DFT results

LiNiMn2F7 (lithium nickel manganese fluoride) [P-1] / r²SCAN+U (remark: the magnetic order is undecided) / maximum on-site magnetic moment 4.23 μB / magnetic energy difference ΔE = E_other − EFM (lowest-energy other order) -14 meV per magnetic atom
TiVNi2Si2 (titanium vanadium nickel silicide) [Pmn21] / DFT (r2SCAN) / maximum on-site magnetic moment 0.89 μB / volume magnetization μ0M 0.15 T / Fermi-level spin polarization magnitude 58 % / magnetic energy difference ΔE = E_other − EFM (lowest-energy other order) 4 meV per magnetic atom
YNiPt2 intermetallic [R-3m] / DFT (r2SCAN) / maximum on-site magnetic moment 0.57 μB / volume magnetization μ0M 0.10 T / Fermi-level spin polarization magnitude 10 % / magnetic energy difference ΔE = E_other − EFM (lowest-energy other order) 21 meV per magnetic atom
BaRh3O6 (barium rhodium oxide) [Cmcm] / r²SCAN+rVV10 (remark: the magnetic order is undecided) / maximum on-site magnetic moment 0.18 μB / volume magnetization μ0M 0.00 T / Fermi-level spin polarization magnitude 0.0 % / magnetic energy difference ΔE = E_other − EFM (lowest-energy other order) 0.0 meV per magnetic atom
Co2AsO3Cl [Ama2] / r²SCAN+U / maximum on-site magnetic moment 2.46 μB / volume magnetization μ0M 0.00 T / magnetic energy difference ΔE = E_other − EFM (lowest-energy other order) -39 meV per magnetic atom
CsLi2FeF6 (cesium lithium iron fluoride) [R-3m] / r²SCAN+U (remark: the magnetic order is undecided) / maximum on-site magnetic moment 4.11 μB / volume magnetization μ0M 0.00 T / magnetic energy difference ΔE = E_other − EFM (lowest-energy other order) 0.0 meV per magnetic atom
Na2FeTeO6 [P21/c] / DFT (r2SCAN) / maximum on-site magnetic moment 3.12 μB / volume magnetization μ0M 0.00 T / magnetic energy difference ΔE = E_other − EFM (lowest-energy other order) -56 meV per magnetic atom
L10 CrPt [P4/mmm] / DFT (PBE) / maximum on-site magnetic moment 2.66 μB / volume magnetization μ0M 1.19 T [experimental value: CrPt (CuAuI type, P4/mmm): ordered moment = 2.24 μB (for Cr, 300 K, atomically ordered)]
LiCo2AlO4 [P-42m] / r²SCAN+U / maximum on-site magnetic moment 2.46 μB / volume magnetization μ0M 0.00 T / magnetic energy difference ΔE = E_other − EFM (lowest-energy other order) -48 meV per magnetic atom
KNiF4 (potassium nickel fluoride) [Cmcm] / r²SCAN+U / maximum on-site magnetic moment 0.95 μB / volume magnetization μ0M 0.00 T / magnetic energy difference ΔE = E_other − EFM (lowest-energy other order) -43 meV per magnetic atom
ZnMn2O3 (zinc manganese oxide) [P-3m1] / hybrid DFT (HSE06) / maximum on-site magnetic moment 4.24 μB / volume magnetization μ0M 0.00 T / magnetic energy difference ΔE = E_other − EFM (lowest-energy other order) -68 meV per magnetic atom
CsCr2NS2 [P4/mmm] / DFT (PBE) / maximum on-site magnetic moment 1.93 μB / volume magnetization μ0M 0.00 T / Fermi-level spin polarization magnitude 0.0 % / magnetic energy difference ΔE = E_other − EFM (lowest-energy other order) -76 meV per magnetic atom
KBaFe4As4 (potassium barium iron arsenide) [Cmmm] / DFT (r2SCAN) / maximum on-site magnetic moment 2.92 μB / volume magnetization μ0M 0.00 T / Fermi-level spin polarization magnitude 0.0 % / magnetic energy difference ΔE = E_other − EFM (lowest-energy other order) -254 meV per magnetic atom
CoOsO4 (cobalt osmium oxide) [I-4] / DFT (PBE) / maximum on-site magnetic moment 1.78 μB / volume magnetization μ0M 0.10 T / Fermi-level spin polarization magnitude 70 % / magnetic energy difference ΔE = E_other − EFM (lowest-energy other order) 120 meV per magnetic atom
Mn3P4 [C2/m] / DFT (r2SCAN) / maximum on-site magnetic moment 2.43 μB / volume magnetization μ0M 0.00 T / Fermi-level spin polarization magnitude 0.0 % / magnetic energy difference ΔE = E_other − EFM (lowest-energy other order) -45 meV per magnetic atom
LaScSi (lanthanum scandium silicide) [I4/mmm] / DFT (r2SCAN) / maximum on-site magnetic moment 0.25 μB / volume magnetization μ0M 0.15 T / Fermi-level spin polarization magnitude 60 %